Calculated properties

* WNiPt₁₄ (P4/mmm, #123): DFT (r2SCAN) nearest-neighbour bond length d(Ni–Pt) 2.72 Å, Pt–Pt nearest-neighbor distance 2.72 Å, nearest-neighbour bond length d(W–Pt) 2.72 Å
* Ba₂CmReO₆ (Fm-3m, #225): DFT (r2SCAN) spectral reflectance R(λ) at 450 nm 17 %, spectral reflectance R(λ) at 550 nm 16 %, spectral reflectance R(λ) at 633 nm 16 %, spectral reflectance R(λ) at 650 nm 16 %
* LiTlMoCl₆ (C2, #5): r2SCAN+U+rVV10 site-resolved magnetic moment (Mo) 1.46 Bohr magnetons
* Cs₄NaPu₃O₁₂ (I4/m, #87): r2SCAN+U calculated direct band gap 1.28 eV, calculated energy gap including spin-orbit interaction 0.92 eV
* Rb₃La₂BiSe₆ (C2/m, #12): r2SCAN shifted to the HSE06 gap + SOC refractive index at 589 nm normal to the ab plane 2.55, refractive index for 589 nm light polarised parallel to the b-axis 2.84, refractive index n_a at 589 nm 2.84
* CrMnIr6 (P4/mmm): DFT (r2SCAN) bare intraband plasma frequency ħω_p 5.87 eV, minimum unscreened ħω_p over polarizations 5.46 eV, solar energy absorption of an opaque layer 30 %, visible light transmission (VLT) through a 10 nm film 9 %, hyperbolic bandwidth 0.00 eV, mean imaginary dielectric constant ε₂ due to interband transitions at wavelengths of 800 to 2500 nm 61
* Rb₃NbPoSe₃ (R3m, #160): r2SCAN+rVV10 mean Bader atomic volume of rubidium 30.2 Å^3, mean Bader atomic volume of niobium 16.9 Å^3, mean Bader atomic volume of polonium 55.2 Å^3, mean Bader atomic volume of selenium 45.0 Å^3
* Nb₂NiSe₆ (C2/m, #12): r2SCAN+rVV10 nearest-neighbour bond length d(Ni–Se) 2.31 Å, nearest-neighbour bond length d(Nb–Se) 2.59 Å